| Compound | Space group | Case | Functional | Remark | Result |
|---|---|---|---|---|---|
| TiN(100) (clean surface) | - | C atom (bonded to 2 H and 2 C; one of 2 alike) of intact adsorbed 3-hexyne, coverage 0.86 per nm² | r2SCAN on r2SCAN+rVV10 geometries | a bond of the surface opens; the hole is probably overscreened in this small cell | Bader charge on C in the core-hole state, including the charge of the hole -1.05 e; increase in the adsorbate's Bader electron population with the core hole (an overestimate of the charge transfer) 0.56 |
| α-cristobalite SiO2(101) with 4.9 single silanols per nm² | - | C atom (in a molecule with no bond to the surface; bonded to 3 H and C) of intact adsorbed EtOH, coverage 0.61 per nm² | r2SCAN on r2SCAN+rVV10 geometries | - | C Bader charge (ground state) -0.02 e; Bader charge on C in the core-hole state, including the charge of the hole -1.14 e; increase in the adsorbate's Bader electron population with the core hole (an overestimate of the charge transfer) 0.05 |
| 1 ML H(fcc)/Ru(0001) | - | C atom (in C2H5O; bonded to 3 H and C) of reacted MeCHO (turned into C2H5O (with H from the slab, on Ru)), coverage 0.99 per nm² | r2SCAN on r2SCAN+rVV10 geometries | other products may be lower; the hole is probably overscreened in this small cell | Bader charge on C in the core-hole state, including the charge of the hole -1.13 e; increase in the adsorbate's Bader electron population with the core hole (an overestimate of the charge transfer) 0.31 |
| alpha-Al2O3 | R-3c | C on Al's site next to F on O's site, charge +2, atom: C with 3 O at 1.30 to 1.31 Å, part of the defect | r²SCAN | - | net Bader charge on C in the ground state 2.31 e |
| bare cubic TaN(100), distorted | - | C atom (bonded to 3 H and N; one of 4 alike) of intact adsorbed SiMe2(NMe2)2, coverage 0.65 per nm² | r2SCAN on r2SCAN+rVV10 geometries | the thin slab distorts; the surface is metastable, as it has a lower form; partly dissociated, with a bond stretched by over 18% | C Bader charge (ground state) 0.31 e; peak-to-peak variation of the initial-state carbon 1s shift among like atoms 0.09 eV |
| bare (110)-oriented tungsten surface | - | C atom (bonded to H and 2 C, and to 2 W of the surface; C-C 1.46 to 1.47 Å, C-surface W 2.43 to 2.45 Å; one of 2 alike) of intact adsorbed PhSH, coverage 0.88 per nm² | r2SCAN on r2SCAN+rVV10 geometries | at best metastable, as a reacted form is lower | C Bader charge (ground state) -0.29 e; Bader charge on C in the core-hole state, including the charge of the hole -1.21 e; increase in the adsorbate's Bader electron population with the core hole (an overestimate of the charge transfer) 0.84; peak-to-peak variation of the initial-state carbon 1s shift among like atoms 0.20 eV |
| adsorbate-free (111) surface of CoSi$_2$ with Si/Co/Si as its top three atomic layers | - | C atom (in C8H21N2Si; bonded to N and 3 C; C-N 1.48 Å, C-C 1.52 to 1.53 Å) of reacted SiH2(NHtBu)2 (split into C8H21N2Si (on Co and Si) and H (on Co and Si)), coverage 0.91 per nm² | r2SCAN on r2SCAN+rVV10 geometries | other products may be lower; the hole is probably overscreened in this small cell; a charge-transfer final state, so the main line may lie higher | Bader charge on C in the core-hole state, including the charge of the hole -0.68 e; increase in the adsorbate's Bader electron population with the core hole (an overestimate of the charge transfer) 0.46 |
| bare (110)-oriented molybdenum surface | - | C atom (bonded to H, N and C, and to Mo of the surface; one of 2 alike) of intact adsorbed imidazole, coverage 0.89 per nm² | r2SCAN on r2SCAN+rVV10 geometries | - | C Bader charge (ground state) 0.15 e; Bader charge on C in the core-hole state, including the charge of the hole -0.84 e; increase in the adsorbate's Bader electron population with the core hole (an overestimate of the charge transfer) 0.86; peak-to-peak variation of the initial-state carbon 1s shift among like atoms 0.23 eV |
| hydroxylated (0001) surface of hexagonal La$_2$O$_3$ with 10.0 OH groups per nm² | - | C atom (in C6H16HfN2; bonded to 3 H and C; one of 2 alike) of the adsorbed product of the step O-H* + O-Hf(NEtMe)3* → (O)2Hf(NEtMe)2* + HNEtMe (earlier: Hf(NEtMe)4 binds at O-H and loses NEtMe as HNEtMe), coverage 0.83 per nm² | r2SCAN on r2SCAN+rVV10 geometries | one of several forms of this termination; the surface is metastable, as it has a lower form; the product may have lower forms | C Bader charge (ground state) 0.01 e; peak-to-peak variation of the initial-state carbon 1s shift among like atoms 0.19 eV |
| bare Si(100) in the p(2×2) buckled-dimer reconstruction | - | C atom (in CH3; bonded to 3 H, and to Si of the surface) of reacted Pt(MeCp)Me3 (split into C8H13Pt (on Si) and CH3 (on Si)), coverage 0.85 per nm² | r2SCAN on r2SCAN+rVV10 geometries | other products may be lower | C Bader charge (ground state) -0.70 e; Bader charge on C in the core-hole state, including the charge of the hole -1.42 e; increase in the adsorbate's Bader electron population with the core hole (an overestimate of the charge transfer) 0.25 |
| aminated (001)-oriented monoclinic HfO$_2$ with surface densities of 3.8 nm⁻² for bridging NH$_2$ and 3.8 nm⁻² for bridging OH | - | C atom (in C5H7O2; bonded to O and 2 C; one of 2 alike) of reacted acetylacetone (enol) (split into C5H7O2 (on Hf) and H (on N)), coverage 0.95 per nm² | r2SCAN on r2SCAN+rVV10 geometries | the surface is metastable, as it has a lower form; other products may be lower; less sure, as electrons probably drifted into a level that the hole pulls down | Bader charge on C in the core-hole state, including the charge of the hole -0.46 e; increase in the adsorbate's Bader electron population with the core hole (an overestimate of the charge transfer) 0.26 |
| monoclinic ZrO$_2$(-111) hydroxylated to 4.5 bridged OH groups/nm² | - | C atom (in C7H11HfN; bonded to H, 2 C and Hf; one of 5 alike) of the adsorbed product of the step O-H* + O-Hf(C5H5)(NMe2)2* → (O)2Hf(C5H5)(NMe2)* + HNMe2 (earlier: HfCp(NMe2)3 binds at O-H and loses NMe2 as HNMe2), coverage 0.75 per nm² | r2SCAN on r2SCAN+rVV10 geometries | the product may have lower forms | C Bader charge (ground state) -0.20 e; Bader charge on C in the core-hole state, including the charge of the hole -1.29 e; increase in the adsorbate's Bader electron population with the core hole (an overestimate of the charge transfer) 0.18; peak-to-peak variation of the initial-state carbon 1s shift among like atoms 0.09 eV |